Calculations on a Sb-for-Cd substitution in ordered Cd$_{0.5}$Zn$_{0.5}$S (No. 156) (Sb doping level: 25%) with optB88-vdW (remark: doubtful) yield a total spin magnetic moment of the cell of 0.312 μ_B and a largest atomic spin magnetic moment of 0.172 μ_B.

Calculations on a Sn-for-Cr substitution in calcite-type chromium(III) borate (substituted fraction x = 1/8) with PBEsol yield a total spin magnetic moment of the cell of 21.97 μ_B and a largest atomic spin magnetic moment of 2.541 μ_B.

Calculations on a Fe-for-Mo substitution in molybdenum diselenide (No. 194) (-3% biaxial strain in the (0001) plane, 1/8 doping) with PBE+D3(BJ) (remark: doubtful) yield a total spin magnetic moment of the cell of 2 μ_B.

With LDA+U, we obtain for V substituting for Cr in CrO3 (Ama2) (25% V) a total spin magnetic moment of the cell of 1 μ_B and a largest atomic spin magnetic moment of 0.339 μ_B.

With revPBE, we obtain for Cd substituting for Ni (site 1 of 3) in CaHfNi10 (P6/mmm) (10% Cd) (remark: doubtful) a total spin magnetic moment of the cell of 1.767 μ_B.

With PBE, we obtain for a N-for-O substitution in Mg$_{2}$ZrO$_{4}$ (No. 122) (N doping level: 12.5%) a total spin magnetic moment of the cell of 1 μ_B and a largest atomic spin magnetic moment of 0.888 μ_B.

Calculations on Pb substituting for Na (5-fold site) in NaBiTeSe (P3m1) (1 in 8) with PBE (remark: doubtful) yield a total spin magnetic moment of the cell of 0.076 μ_B and a largest atomic spin magnetic moment of 0.009 μ_B.

Calculations on a neutral P-site vacancy (next to 1 Al and 3 Ga) in ordered Ga$_{0.5}$Al$_{0.5}$P (No. 160) (supercell of 28 atoms) with PBE (remark: doubtful) yield a total spin magnetic moment of the cell of 0.971 μ_B.